Computed values

DFT (PBE) predicts that hexagonal close-packed Ni has a net magnetic moment of 0.6 μB/atom. In the lab, Ni (Fm-3m) shows a saturation moment per atom of 0.606 μB (at absolute zero).
DFT (PBE) gives trigonal VSnHfSe6 in P3m1 (constrained to the VSnPtSe6 lattice) a net magnetic moment of 0.1 μB/atom.